First-principles data

At the PET-OMat-S (machine-learned potential) level, a two-dimensional crystal of molybdenum(IV) telluride (MoTe$_2$) (strained -2.4% along both in-plane axes) shows an energy relative to the unstrained cell of 14.11 meV/atom and a mean in-plane stress, positive in tension of -2.744 N/m. According to rVV10, Si1 Sn1 Te1 in P4/nmm (+2.4% equibiaxial strain in (001)) (remark: doubtful) has an energy relative to the unstrained cell of 8.374 meV/atom. According to DFT (PBE), lutetium orthotantalate (LuTaO$_4$) in P2/c (+3% (001) biaxial strain, out-of-plane dimension fixed) (remark: doubtful) has an energy relative to the unstrained cell of 22.55 meV/atom. At the bond-order (force field) level, Cd1 Te8 Zn7 in R3m (+2% equibiaxial strain in (0001)) shows an energy relative to the unstrained cell of 5.681 meV/atom and a mean in-plane stress, positive in tension of 1.547 GPa. At the PBE+D3(BJ) level, zirconium(IV) chloride (ZrCl$_4$) in P2/c (+1.5% equibiaxial strain in (010)) shows an energy relative to the unstrained cell of 0.651 meV/atom and a mean in-plane stress, positive in tension of 0.367 GPa. At the MACE-MPA-0 (machine-learned potential) level, Co2 Ru1 Ta1 in P4/mmm (shear strain of +3.6% between the [110] and [001] directions) shows an energy relative to the unstrained cell of 8.072 meV/atom and a shear stress of 5.469 GPa. At the DFT-LDA level, In4AsN3 in P-43m (+2.25% uniaxial strain along [111]) shows an energy relative to the unstrained cell of 3.839 meV/atom and a uniaxial stress, positive in tension of 3.153 GPa. According to DFT-LDA, Ba2ZrTiO6 in Amm2 (+1.12% shear strain between [010] and [100]) has an energy relative to the unstrained cell of 0.541 meV/atom and a shear stress of 1.134 GPa. At the DFT (PBEsol) level, Cd4 Pb4 S7 Se1 in Cm ([001] axis strained uniaxially by -1.2%) shows an energy relative to the unstrained cell of 0.359 meV/atom and a uniaxial stress, positive in tension of -0.289 GPa. According to SevenNet-l3i5 (machine-learned potential), dihafnium sulfide (Hf$_2$S) in P6$_3$/mmc (-1.6% equibiaxial strain in (0001)) has an energy relative to the unstrained cell of 5.658 meV/atom and a mean in-plane stress, positive in tension of -2.866 GPa. According to MACE-MPA-0 (machine-learned potential), Al1 In1 Mg1 O4 in R3m (shear strain of +4.5% between the [11$\bar{2}$0] and [0001] directions) has an energy relative to the unstrained cell of 5.292 meV/atom and a shear stress of 3.254 GPa. According to PET-MAD-S 1.6 (machine-learned potential), Mo5 N8 Ti3 in Pmm2 ([001] axis strained uniaxially by -1.5%) has an energy relative to the unstrained cell of 2.869 meV/atom and a uniaxial stress, positive in tension of -5.965 GPa. At the rigid-ion Morse (force field) level, forsterite (dimagnesium silicate) in Pnma (uniaxial [100] strain of -4.5%, laterally clamped) shows an energy relative to the unstrained cell of 13.06 meV/atom and a uniaxial stress, positive in tension of -9.272 GPa. At the PET-OMAD-S (machine-learned potential) level, C54 TiSi2 in Fddd (+1% uniaxial strain along [001]) shows an energy relative to the unstrained cell of 1.372 meV/atom and a uniaxial stress, positive in tension of 3.262 GPa. According to PET-MAD-S 1.6 (machine-learned potential), S2 Se1 Zn3 in P3m1 (-1.2% equibiaxial strain in (11$\bar{2}$0)) has an energy relative to the unstrained cell of 2.391 meV/atom and a mean in-plane stress, positive in tension of -1.607 GPa. At the PET-OMat-S (machine-learned potential) level, Cd3 S2 Se2 Zn1 in R3m (+3% equibiaxial strain in (11$\bar{2}$0)) shows an energy relative to the unstrained cell of 12.25 meV/atom and a mean in-plane stress, positive in tension of 2.404 GPa. According to DFT-LDA, Ge1 Si1 in P$\bar{3}$m1 (uniaxial [0001] strain of -4.5%, laterally clamped) has an energy relative to the unstrained cell of 26.83 meV/atom and a uniaxial stress, positive in tension of -9.609 GPa. At the MACE-MPA-0 (machine-learned potential) level, InCu7O4 in P2/m (+2% uniaxial strain along [001]) shows an energy relative to the unstrained cell of 0.562 meV/atom and a uniaxial stress, positive in tension of 0.650 GPa. According to PET-OMAD-S (machine-learned potential), Fe2 Si3 in P$\bar{4}$c2 (uniaxial [100] strain of +1.5%, laterally clamped) (remark: doubtful) has an energy relative to the unstrained cell of 1.547 meV/atom and a uniaxial stress, positive in tension of 4.332 GPa. According to PET-OMAD-S (machine-learned potential), Ba1 Ge3 O9 Sr2 in P4/mmm (+3% equibiaxial strain in (110)) has an energy relative to the unstrained cell of 23.47 meV/atom and a mean in-plane stress, positive in tension of 10.34 GPa. According to DFT-LDA, vacancy-ordered double perovskite cesium hexachlorotellurate in Fm$\bar{3}$m ([110] axis strained uniaxially by -0.5%) has an energy relative to the unstrained cell of 0.063 meV/atom and a uniaxial stress, positive in tension of -0.143 GPa. According to SevenNet-l3i5 (machine-learned potential), O6 Pb2 Ta1 Ti1 in P4/mmm (uniaxial [100] strain of +1%, laterally clamped) has an energy relative to the unstrained cell of 1.214 meV/atom and a uniaxial stress, positive in tension of 2.886 GPa. According to SevenNet-l3i5+D3(BJ) (machine-learned potential), Bi1 La1 O3 in R3c ([0001] axis strained uniaxially by +2%) has an energy relative to the unstrained cell of 0.928 meV/atom and a uniaxial stress, positive in tension of 0.892 GPa. At the MACE-MPA-0 (machine-learned potential) level, zirconium silicon sulfide (ZrSiS) in P4/nmm (-1% equibiaxial strain in (001)) shows an energy relative to the unstrained cell of 3.880 meV/atom and a mean in-plane stress, positive in tension of -3.715 GPa. At the MEAM (force field) level, Cu4 Pt1 in R$\bar{3}$m (+1% equibiaxial strain in (0001)) shows an energy relative to the unstrained cell of 2.118 meV/atom and a mean in-plane stress, positive in tension of 2.592 GPa. At the GFN1-xTB (tight binding) level, Co1 Ni3 Si8 in P4/mmm (-1% equibiaxial strain in (001)) shows an energy relative to the unstrained cell of 1.087 meV/atom and a mean in-plane stress, positive in tension of -0.710 GPa. At the DFT (PBEsol) level, a sheet of GeBi2Te4 (-1% biaxial strain in its plane) shows an energy relative to the unstrained cell of 1.791 meV/atom and a mean in-plane stress, positive in tension of -1.113 N/m. According to DFT-LDA, Mg1 O2 Zn1 in P4/mmm ([100] axis strained uniaxially by +1%) has an energy relative to the unstrained cell of 0.716 meV/atom and a uniaxial stress, positive in tension of 2.677 GPa. According to PET-MAD-S 1.6 (machine-learned potential), Si3Ge2Sn in P3m1 (+0.75% uniaxial strain along [1-100]) has an energy relative to the unstrained cell of 0.367 meV/atom and a uniaxial stress, positive in tension of 0.731 GPa. At the SevenNet-l3i5 (machine-learned potential) level, Ta1 W2 in Fmmm ([100] axis strained uniaxially by +1%) shows an energy relative to the unstrained cell of 0.968 meV/atom and a uniaxial stress, positive in tension of 1.839 GPa. At the DFT (PBEsol) level, 27R-carborundum ([1$\bar{1}$00] axis strained uniaxially by +1%) shows an energy relative to the unstrained cell of 1.470 meV/atom and a uniaxial stress, positive in tension of 4.608 GPa. According to MACE-MPA-0 (machine-learned potential), Fe2 Ni1 Pt3 in P2/m (shear strain of +4.5% between the [001] and [010] directions) has an energy relative to the unstrained cell of 6.978 meV/atom and a shear stress of 3.575 GPa.